Calculated properties

* Ba<sub>2</sub>WO<sub>5</sub> (barium tungsten oxide) (#62), Ti<sub>W</sub> defect, 1 in 4: r2SCAN (remark: doubtful) energy of substitution 1.98 eV
* (1 1 0) intermetallic Mg<sub>3</sub>ZnIn surface (#12), 8.1 Å film: HSE06 (remark: doubtful) density of states within about 0.2 eV of the Fermi energy 0.273 states/eV per atom